Q: What does DFT-LDA give for the (11-20) surface plane of YAlO$_3$ (R-3c) (film 10.5 angstroms in thickness)?
A: The E$_{vac}$ − E$_{VBM}$ is 6.76 eV.

Task: estimate the HSE06@PBE result for the (100) surface plane of TlGaSeTe (P4/mbm) (film 8.5 angstroms in thickness).
Answer: E$_{vac}$ − E$_{VBM}$ 5.82 eV

Q: What does DFT-LDA give for a 2D sheet of PbSe (Cmcm) (3 layers thick)?
A: The E$_{vac}$ − E$_{VBM}$ is 4.56 eV.

Task: estimate the r2SCAN meta-GGA result for the (11-20) surface of Ga3PAsSb (P3m1) (6.1 Å film).
Answer: E$_{vac}$ − E$_{VBM}$ 5.18 eV